Calculated properties

tetragonal Nb2SrPbO6 (P4/mmm, #123) by r²SCAN => formation energy from the elements -2.68 eV atom⁻¹
Y2GeTiO6 (R32) by MACE-MPA-0+D3(BJ) (machine-learned potential) => formation energy from the elements -2.82 eV atom⁻¹